Q: What does r2SCAN+U give for Sr2YFe3O8 (space group P4/mmm, no. 123)?
A: The spacing between the uppermost valence band and the next one of like spin is 1.24 eV.

Q: What does r2SCAN+rVV10 give for AgInTeSe (space group I212121, no. 24)?
A: The mean Ag Bader volume is 24.6 Å³, the mean In Bader volume is 22.9 Å³, the mean Te Bader volume is 40.8 Å³ and the mean Se Bader volume is 33.3 Å³.

Q: What does r²SCAN give for NdSF (space group P4/nmm)?
A: The principal component of the electric field gradient at the sulfur site is -2.62 ×10²¹ V/m², the electric field gradient asymmetry η at the sulfur nucleus is 0.00, the S NQCC (absolute value) is 4.39 MHz, the highest NQR transition frequency for S is 2.20 MHz, the principal component of the electric field gradient at the fluorine site is 1.14 ×10²¹ V/m² and the electric field gradient asymmetry η at the fluorine nucleus is 0.00.

Task: estimate the r²SCAN result for GdLuCu2O2Te2 (space group P4mm, no. 99).
Answer: 4f orbital population per Lu atom (occupied states) 14, mean energy of the filled lutetium 4f states measured from the valence band edge -5.14 eV, 3d orbital population per Cu atom (occupied states) 9.8, mean energy of the filled copper 3d states measured from the valence band edge -2.55 eV, 2p orbital population per O atom (occupied states) 4.9 and mean energy of the filled oxygen 2p states measured from the valence band edge -4.79 eV

Q: What does r²SCAN give for Mg2RhZn (space group Cmcm, no. 63)?
A: The hyperbolic bandwidth is 0.00 eV and the mean imaginary dielectric constant ε₂ due to interband transitions at wavelengths of 800 to 2500 nm is 30.

Task: estimate the r²SCAN result for BaNiScS3 (space group Cmcm, no. 63).
Answer: 5p orbital population per Ba atom (occupied states) 6.0, occupied Ba 5p band centre relative to E_F -13.48 eV, 3d orbital population per Ni atom (occupied states) 8.7, occupied Ni 3d band centre relative to E_F -2.04 eV, 3d orbital population per Sc atom (occupied states) 1.7 and 3p orbital population per S atom (occupied states) 5.0

Q: What does r²SCAN give for Ti4V2Ge3C3 (space group C2/c, no. 15)?
A: The calculated band gap is 0.00 eV.

Task: estimate the r²SCAN result for MoMn2B4 (space group Immm, no. 71).
Answer: normalized volume derivative of the magnetic moment, (V/M)(dM/dV) 1.83 and B 259 GPa

Q: What does r²SCAN give for MgTi4InC2 (space group P-6m2, no. 187)?
A: The density is 4.82 g/cm³.

Q: What does r2SCAN+U give for Al4VO7 (space group Cmcm, no. 63)?
A: The net magnetic moment μ is 0.00 μ_B/atom.

Task: estimate the r²SCAN result for Ta8Nb2Al (space group P-1, no. 2).
Answer: NN Ta–Nb separation 2.81 Å, d_NN(Ta–Ta) 2.83 Å and NN Ta–Al separation 2.84 Å

Task: estimate the r²SCAN result for RhPt3Bi4 (space group P2/m, no. 10).
Answer: 6p orbital population per Bi atom (occupied states) 3.0 and occupied Bi 6p band centre relative to E_F -3.76 eV